Sc₃Mo₄(100) slab (I4/mmm), 6.3 Å thick film
functional: r2SCAN meta-GGA
specific surface energy: 2.2 J m⁻²

In₂AlAs₂Sb(010) slab (Cm), 10.8 Å thick film
functional: HSE06 hybrid DFT
specific surface energy: 0.5 J m⁻²

CaMgAu₄In₂(11-20) slab (R-3m), 9.5 Å thick film
functional: r2SCAN meta-GGA
specific surface energy: 0.8 J m⁻²

Hf₃Ir₃GaGe₂(10-10) slab (P-62m), 16.9 Å thick film
functional: HSE06 hybrid DFT
remark: doubtful: it includes the strain energy of another functional's geometry
specific surface energy: 2.7 J m⁻²

SrMnTeO₆(11-20) slab (P312), 10.2 Å thick film
functional: HSE06 hybrid DFT
specific surface energy: 1.2 J m⁻²

HfNi3Ge2 (P63/mmc), (10-10) surface, 3.5 Å film
functional: GGA-PBEsol
specific surface energy: 1.9 J m⁻²

TaCo₂Al₅(100) slab (I4/mmm), 5.8 Å thick film
functional: r²SCAN+rVV10
specific surface energy: 2.4 J m⁻²

Ba₃Ga₂Ge₂(010) slab (Immm), 12.4 Å thick film
functional: GGA-PBEsol
specific surface energy: 0.8 J m⁻²

VW₂Cr₃(110) slab (P4/mmm), 6.3 Å thick film
functional: GGA-PBEsol
specific surface energy: 3.6 J m⁻²

Y₃Zn₂Si₄(110) slab (C2/m), 11.3 Å thick film
functional: vdW-DF2
remark: doubtful: it includes the strain energy of another functional's geometry
specific surface energy: 0.9 J m⁻²

BaSr₄Ca₈(110) slab (C2/m), 10.3 Å thick film
functional: r2SCAN meta-GGA
specific surface energy: 0.5 J m⁻²

Li₂O(311) slab (Fm-3m), 9.7 Å thick film
functional: r2SCAN meta-GGA
specific surface energy: 1.7 J m⁻²